Computed values

BN (space group F-43m), vanadium (V, which isn't a vacancy) on B's site, charge +1, spin 1/2, about D2d symmetry, nucleus: B with 4 N at 1.55 to 1.56 Å, 5.13 Å from the atom with the most spin, mean of 8 alike / DD-PBE0 on HSE06 geometries / isotropic ¹¹B hyperfine coupling a 0.34 MHz / axial ¹¹B hyperfine coupling b (A∥ = a + 2b) 0.17 MHz / quadrupole coupling eQVzz/h of ¹¹B -0.08 MHz / net spin on the atom (in its Voronoi cell) 0.000 electrons